DFT results

crystalline germanium (Fd-3m) with 2.0×10²⁰ cm⁻³ of tellurium impurities occupying 0.463% of the lattice sites, neutral dopants arranged periodically, fixed undoped r2SCAN cell, without spin-orbit interaction, Ec evaluated at L | TASK on r²SCAN geometries (remark: not checked against measurements; its carriers are neither clearly free nor bound) | share of the conduction band edge on Te: 1.5 % | spin splitting of the conduction band edge (minority minus majority): 0.024 eV